Calculated properties

We ran PBE0-D3(BJ)//ωB97X-D3(BJ) on gaseous ZrI (name: zirconium monoiodide) (remark: not checked against measurements; a ground state's spin is unsure; probably a little low, as the bonds to iodine come out too short) and found that its vertical electron affinity is 0.96 eV.